DFT results

1. PbFe2HfO6 (space group Amm2), neutral O vacancy (next to 2 Fe and 1 Hf), 30-atom cell: PBEsol (remark: not the ground state) net spin moment of the cell 28 μB, largest spin moment on one atom 3.650 μB
2. In$_5$Ga$_3$Se$_5$S$_3$ (space group #8), Cd substitutional on In (site 3 of 5), doped with 10% cadmium: r2SCAN+D3(BJ) (remark: doubtful: the moment doesn't fit the electron count, so bands are partly filled on this k-mesh) net spin moment of the cell 0.567 μB, largest spin moment on one atom 0.037 μB
3. scandium gallium nitride (Sc$_7$GaN$_8$) (space group #12), neutral vacancy on the Sc sublattice (site 2 of 4), 32-atom simulation cell: LDA (remark: doubtful) net spin moment of the cell 0.413 μB, largest spin moment on one atom 0.128 μB
4. magnesium chromium telluride (MgCr$_2$Te$_4$) (space group #141), Zn substitutional on Cr, site fraction 1/8: PBEsol (remark: doubtful: the moment doesn't fit the electron count, so bands are partly filled on this k-mesh) net spin moment of the cell 20.51 μB, largest spin moment on one atom 3.091 μB
5. wurtzite boron phosphide (space group #186), Cr substitutional on B, site fraction 1/36: PBEsol (remark: doubtful: the moment doesn't fit the electron count, so bands are partly filled on this k-mesh) net spin moment of the cell 2.778 μB, largest spin moment on one atom 2.084 μB
6. scandium indium gallium nitride (Sc$_2$In$_3$GaN$_6$) (space group #6), neutral vacancy on the Sc sublattice (site 1 of 2), 24-atom simulation cell: r2SCAN net spin moment of the cell 3 μB, largest spin moment on one atom 0.525 μB
7. strontium hafnate (SrHfO$_3$) (space group #63), Ru substitutional on Sr (4-fold site), site fraction 1/8: AM05 net spin moment of the cell 4 μB, largest spin moment on one atom 3.198 μB
8. hafnium zirconium vanadium nitride (Hf$_3$Zr$_4$VN$_8$) (space group #166), neutral antisite vanadium on the Zr sublattice (site 2 of 2), 32-atom simulation cell: HSE12 net spin moment of the cell 6.639 μB, largest spin moment on one atom 2.262 μB
9. bismuth monobromide (BiBr) (space group #2), Sn substitutional on Bi (site 1 of 4), site fraction 1/16: rVV10 net spin moment of the cell 1 μB, largest spin moment on one atom 0.224 μB
10. scandium(III) sulfide (Sc$_2$S$_3$) (space group #70), Sn substitutional on S (site 1 of 2), site fraction 1/24: r2SCAN net spin moment of the cell 2 μB, largest spin moment on one atom 0.530 μB
11. tritin tetroxide (Sn$_3$O$_4$) (space group #14), Mo substitutional on Sn (3-fold site), site fraction 1/12: rVV10 net spin moment of the cell 2 μB, largest spin moment on one atom 1.086 μB
12. rocksalt aluminum nitride, Er substitutional on Al, doped with 12.5% erbium: MS0 net spin moment of the cell 3 μB, largest spin moment on one atom 2.870 μB
13. W4MoO12 (space group I4/mmm), Ta substituting for W, 1 in 8: PBEsol (remark: doubtful) net spin moment of the cell 3.05 μB
14. In$_3$Ga$_5$Se$_4$S$_4$ (space group #156), Br substitutional on Se (site 2 of 4), site fraction 1/12: rVV10 (remark: doubtful) net spin moment of the cell 0.371 μB, largest spin moment on one atom 0.039 μB
15. Sr2AlNbO6 (space group Fm-3m), Fe substituting for Nb, 1 in 4: WC net spin moment of the cell 3 μB, largest spin moment on one atom 2.292 μB
16. hexagonal lithium peroxide (space group #194), Sc substitutional on Li (site 1 of 2), site fraction 1/16: r2SCAN net spin moment of the cell 2 μB, largest spin moment on one atom 0.595 μB
17. chalcopyrite CdSiAs2 (space group I-42d), Ir substituting for Si, 1 in 8: HSE06 (remark: doubtful) net spin moment of the cell 0.998 μB, largest spin moment on one atom 0.407 μB
18. BaIrRhCu (space group R3m), neutral Cu vacancy, 32-atom cell: PBEsol (remark: doubtful) net spin moment of the cell 5.342 μB
19. HgGa$_2$Se$_3$Te (space group #1), Ag substitutional on Hg, site fraction 1/5: r2SCAN net spin moment of the cell 0.923 μB, largest spin moment on one atom 0.205 μB
20. Ga$_4$Al$_4$PAs$_7$ (space group #146), Ge substitutional on Al (site 2 of 2), site fraction 1/8: r2SCAN (remark: doubtful) net spin moment of the cell 0.926 μB
21. cesium chromium triiodide (CsCrI$_3$) (space group #60), Cl substitutional on I (site 1 of 2), site fraction 1/24: HSEsol net spin moment of the cell 32 μB, largest spin moment on one atom 3.839 μB
22. lithium thallium bromide (Li$_3$Tl$_2$Br$_5$) (space group #12), neutral vacancy on the Br sublattice (site 3 of 3), 30-atom simulation cell: PBEsol net spin moment of the cell 1 μB, largest spin moment on one atom 0.149 μB
23. Ba3HfSn2O9 (space group P-3m1), In substituting for Sn, 1 in 6: PBEsol (remark: doubtful) net spin moment of the cell 0.983 μB
24. calcium vanadium oxide (Ca$_2$VO$_3$) (space group #12), neutral vacancy on the O sublattice (next to 3 Ca and 3 V), 48-atom simulation cell: PBEsol net spin moment of the cell 0.000 μB, largest spin moment on one atom 2.063 μB
25. α-boron, Cr substitutional (7-fold site), site fraction 1/48: PBEsol net spin moment of the cell 3 μB, largest spin moment on one atom 2.241 μB
26. calcium manganese fluoride (CaMnF$_5$) (space group #15), Sn substitutional on Mn, site fraction 1/4: vdW-DF2 (remark: not the ground state) net spin moment of the cell 13 μB, largest spin moment on one atom 4.028 μB
27. beryllium lanthanum oxide (Be$_2$La$_2$O$_5$) (space group #15), N substitutional on O (site 3 of 4), site fraction 1/20: PBEsol net spin moment of the cell 1 μB, largest spin moment on one atom 0.467 μB
28. magnesium zinc oxide (MgZn$_5$O$_6$) (space group #3), neutral vacancy on the Zn sublattice (site 2 of 3), 24-atom simulation cell: r2SCAN net spin moment of the cell 2 μB, largest spin moment on one atom 0.375 μB
29. indium gallium selenide (In$_3$GaSe$_4$) (space group #8), Ge substitutional on In (site 3 of 3), site fraction 1/12: LDA (remark: doubtful) net spin moment of the cell 0.165 μB, largest spin moment on one atom 0.038 μB
30. lithium chromium chloride (Li$_5$CrCl$_8$) (space group #65), neutral vacancy on the Li sublattice (site 2 of 2), 28-atom simulation cell: optB88-vdW+U net spin moment of the cell 5 μB, largest spin moment on one atom 3.042 μB
31. SrMoO4 (space group C2/c), Au substituting for Mo, 1 in 4: BEEF-vdW net spin moment of the cell 3 μB, largest spin moment on one atom 0.591 μB
32. zinc nitride (ZnN$_6$) (space group #5), Au substitutional on Zn, doped with 12.5% gold: TASK net spin moment of the cell 0.998 μB, largest spin moment on one atom 0.413 μB